| compound | symmetry | case | functional | median phonon mean free path for heat conduction [nm] | v_median of heat-carrying phonons [km s⁻¹] | median relaxation time of heat-carrying phonons [ps] |
|---|---|---|---|---|---|---|
| intermetallic Mn₇Pd₉ | I4/mmm | temp. 300 K | r2SCAN | 19 | 2.6 | 6.5 |
| cesium lanthanum cerium sulfide (Cs₂La₂CeS₆) | C2/m | temp. 600 K | r2SCAN+rVV10 | 5.4 | 2.0 | 3.2 |
| indium tin oxide (In₂SnO₅) | Cmcm | temp. 300 K | r2SCAN | 53 | 3.0 | 15 |
| potassium lithium bismuth oxide (KLi₆BiO₆) | R-3m | temp. 600 K | r2SCAN | 18 | 3.1 | 6.6 |
| double perovskite Sr₂SmSbO₆ | - | temp. 300 K | r2SCAN | 25 | 2.9 | 7.6 |
| barium aluminum sulfide (Ba₃Al₂S₆) | C2/c | temp. 600 K | r2SCAN+rVV10 | 8.8 | 2.0 | 4.0 |
| CaSnN2 | R-3m | at 300 K | r2SCAN | 37 | 3.8 | 9.7 |
| Sr10FeRu4O20 | I4/m | at 300 K | r2SCAN+U | 25 | 3.2 | 7.1 |